Simulation summary

| Crystal | Symmetry | System | Functional | Remark | Result | expt. |
|---|---|---|---|---|---|---|
| ZrPtGe2 | P4/nmm | - | TM | - | reflectance at 589 nm 64.36 %; refractive index at 589 nm 3.063; extinction coefficient at 589 nm 4.227; refractive index at 193 nm 1.697; extinction coefficient at 193 nm 2.324 | - |
| A7 P | R-3m | -1% biaxial strain in the (0001) plane | r2SCAN+rVV10 | - | reflectance at 589 nm 58.53 %; refractive index at 589 nm 4.497; extinction coefficient at 589 nm 3.628; refractive index at 193 nm 1.391; extinction coefficient at 193 nm 3.269 | unstrained P (white (yellow), I-43m): refractive index = 2.144 |
| graphite (carbon) | P63/mmc, #194 | - | rVV10 | - | reflectance at 589 nm 27.70 %; refractive index at 589 nm 2.543; extinction coefficient at 589 nm 1.231; refractive index at 193 nm 0.949; extinction coefficient at 193 nm 0.393 | refractive index = 2.5 (graphite, at 589 nm) |
| Ti6Al2O | P-3m1, #164 | - | DFT (r2SCAN) | - | reflectance at 589 nm 54.85 %; refractive index at 589 nm 3.068; extinction coefficient at 589 nm 3.261; refractive index at 193 nm 1.555; extinction coefficient at 193 nm 1.763 | - |
| AlB4N5 | Imm2, #44 | - | HSE06+BSE | - | reflectance at 589 nm 12.81 %; refractive index at 589 nm 2.115 | - |
| TiTaGaC | P-3m1, #164 | - | DFT (PBEsol) | - | reflectance at 589 nm 48.38 %; refractive index at 589 nm 3.565; extinction coefficient at 589 nm 2.605; refractive index at 193 nm 1.734; extinction coefficient at 193 nm 2.482 | - |
| NdRh6Ge4 | P-6m2, #187 | - | DFT (PBEsol) | - | reflectance at 589 nm 52.40 %; refractive index at 589 nm 3.475; extinction coefficient at 589 nm 3.029; refractive index at 193 nm 1.855; extinction coefficient at 193 nm 1.972 | - |
| Sn5S2SeTe2 | I4mm | - | hybrid DFT (HSE06) | - | reflectance at 589 nm 57.09 %; refractive index at 589 nm 4.241; extinction coefficient at 589 nm 3.473; refractive index at 193 nm 1.181; extinction coefficient at 193 nm 1.977 | - |
| Cu2GeS3 | Cm | Imm2 order | DFT (PBEsol) | doubtful: it relaxed to a cell whose proportions differ from the given one's by over 8% | reflectance at 589 nm 27.97 %; refractive index at 589 nm 2.933; extinction coefficient at 589 nm 0.906; refractive index at 193 nm 2.160; extinction coefficient at 193 nm 1.654 | - |
| Au3BiSe4 | I-42m | - | MVS | - | reflectance at 589 nm 18.87 %; refractive index at 589 nm 2.267; extinction coefficient at 589 nm 0.711; refractive index at 193 nm 1.969; extinction coefficient at 193 nm 1.461 | - |
| NiPt3Si8 | Pm-3m | +2.4% biaxial strain in the (110) plane | SCAN+rVV10 | - | reflectance at 589 nm 40.96 %; refractive index at 193 nm 2.141; extinction coefficient at 193 nm 2.128 | - |
| La5As4Bi | I4/mmm | -2% uniaxial strain along [110] | DFT (r2SCAN) | - | reflectance at 589 nm 33.35 %; refractive index at 589 nm 3.167; extinction coefficient at 589 nm 1.281; refractive index at 193 nm 1.518; extinction coefficient at 193 nm 2.471 | - |
| LaIn2BiSe4 | P2/m, #10 | biaxially strained by +2.4% in the (010) plane | SOGGA | - | reflectance at 589 nm 48.45 %; refractive index at 193 nm 0.882; extinction coefficient at 193 nm 1.853 | - |
| MnNiZn6 | I4/mmm, #139 | pressure: 3 GPa | DFT (r2SCAN) | - | reflectance at 589 nm 54.37 %; refractive index at 589 nm 2.461; extinction coefficient at 589 nm 3.097; refractive index at 193 nm 0.935; extinction coefficient at 193 nm 2.208 | - |
| Ni4Cu2InGa | I4/mmm, #139 | - | DFT (r2SCAN) | - | reflectance at 589 nm 57.62 %; refractive index at 589 nm 2.242; extinction coefficient at 589 nm 3.263; refractive index at 193 nm 1.420; extinction coefficient at 193 nm 1.940 | - |
| Pt4CuAl5 | P4/mmm, #123 | - | rev-vdW-DF2 | doubtful | reflectance at 589 nm 62.45 %; refractive index at 589 nm 2.102; extinction coefficient at 589 nm 3.574 | - |